Task: estimate the HSEsol result for C15 NbCr2 (space group Fd-3m).
Answer: average DOS within approximately ±0.4 eV of the Fermi level 0.678 states/eV per atom

Q: What does HSE06 give for double perovskite Ca<sub>3</sub>TeO<sub>6</sub>?
A: The cell length a is 5.568 angstrom, the b-axis length is 5.804 angstrom and the cell length c is 9.755 angstrom.

Task: estimate the r2SCAN result for the (110) surface of FeZn (space group P4/mmm) (5.4 Å film).
Answer: specific surface energy 1.85 J/m2

Q: What does PBEsol give for the neutral Ta vacancy (next to 4 Ta and 4 W) in Ta<sub>3</sub>W (space group P4/mmm) (32-atom cell, W-rich)?
A: The defect formation enthalpy ΔH<sub>f</sub> is 3.83 eV.

Q: What does HSE06 give for a Si atom occupying a Ge lattice site in Ti<sub>5</sub>GeSb<sub>2</sub> (space group C2/c) (1 in 4)?
A: The ΔE<sub>sub</sub> is -0.34 eV.

Task: estimate the PBEsol result for Cs<sub>2</sub>Sb<sub>2</sub>Al<sub>2</sub>O<sub>7</sub> (space group P-3m1).
Answer: calculated band gap 3.58 eV

Q: What does HISS+SOC give for a 2D sheet of Ag<sub>2</sub>TeI<sub>6</sub> (space group P-31m) (4 layers)?
A: The ionization potential is 6.53 eV.

Task: estimate the N12-SX result for an As atom occupying an O lattice site (site 1 of 2) in h-BaTiO<sub>3</sub> (1 in 18).
Answer: calculated HOMO-LUMO gap 0.000 eV

Task: estimate the HSE06 result for AlB<sub>2</sub>P<sub>3</sub> (space group P6<sub>3</sub>mc).
Answer: calculated max. energy gap near E<sub>F</sub> 0.833 eV and calculated HOMO-LUMO gap 0.833 eV

Task: estimate the HISS result for the (100) surface of CdHg3ZnSe5 (space group Imm2) (8.5 Å film).
Answer: calculated lowest direct bandgap 1.812 eV

Task: estimate the r2SCAN result for Zn substituting for Ge (4-fold site) in Ti2IrGe2 (space group C2/m) (1 in 12).
Answer: average DOS within approximately ±0.4 eV of the Fermi level 0.586 states/eV per atom

Q: What does HSE06 give for an Ag atom occupying a Cu lattice site (site 2 of 2) in BaCu<sub>3</sub>O<sub>4</sub> (space group Cmmm) (1 in 12) (remark: doubtful)?
A: The calculated max. energy gap near E<sub>F</sub> is 1.800 eV, the calculated HOMO-LUMO gap is 1.800 eV, the total spin magnetic moment of the cell is 3.999 μ_B and the largest on-site spin moment is 0.652 μ_B.

Task: estimate the HSE06 result for the La<sub>2</sub>PtGa (010) surface (space group P2<sub>1</sub>/m) (8.6 Å film) (remark: doubtful: it includes the strain energy of another functional's geometry).
Answer: specific surface energy 0.93 J/m2

Q: What does WC give for AuAl8 (space group I4/mmm)?
A: The average DOS within approximately ±0.2 eV of the Fermi level is 0.327 states/eV per atom.

Task: estimate the PBEsol result for the neutral Zr vacancy (13-fold site) in Zr<sub>4</sub>PdAg (space group P4/mmm) (24-atom cell, from the pure elements).
Answer: defect formation enthalpy ΔH<sub>f</sub> 3.10 eV

Task: estimate the PBEsol result for the (100) surface of WRhPt (space group I4mm) (6.9 Å film).
Answer: specific surface energy 3.04 J/m2